According to DD-r2SCANH with spin-orbit coupling, BiF$_{3}$ in Ama2 has a calculated band gap of 7.01 eV.

At the r2SCAN meta-GGA level, RbVF3 in Pm-3m shows a largest atomic moment of 2.26 μB, a magnetisation of 0.00 T and a lead of parallel spins over the best other order of -42 meV per magnetic atom.

According to r2SCAN meta-GGA, BaFe$_{4}$S$_{5}$ in C2/m has a density of 3.70 g/cm³, an energy above competing phases of 43 meV/atom and a cohesive energy of 4.46 eV/atom.

At the r2SCAN meta-GGA level, Hf$_{2}$SnO$_{6}$ in Cmmm shows a net magnetic moment of 0.00 μB per atom.

According to r2SCAN meta-GGA, MnVO$_{3}$ in R$\bar{3}$ has a largest atomic moment of 3.91 μB and a magnetisation of 0.00 T.

At the r2SCAN+U level, K$_{2}$HgCrF$_{6}$ in Fm$\bar{3}$m shows a net magnetic moment of 0.40 μB per atom.

According to r2SCAN+U, Li$_{4}$Cr$_{3}$Mo$_{5}$O$_{16}$ in Cm has a largest atomic moment of 2.45 μB and a magnetisation of 0.62 T.

According to r2SCAN meta-GGA, IrZnAl2 in P42/mnm has a net magnetic moment of 0.00 μB per atom.

At the r2SCAN meta-GGA level, Ti4CdZn in P4/mmm (no spin) shows a volume of 17.1 Å³ per atom.

At the r2SCANh level, KNO in P21/c shows a net magnetic moment of 0.00 μB per atom.

At the r2SCAN meta-GGA level, Li$_{2}$Cd$_{2}$O$_{3}$ in C2/m shows a volume of 11.8 Å³ per atom.

According to r2SCAN+rVV10, RbV$_{2}$HTe$_{2}$ in P4/mmm has a shear modulus of 28.8 GPa.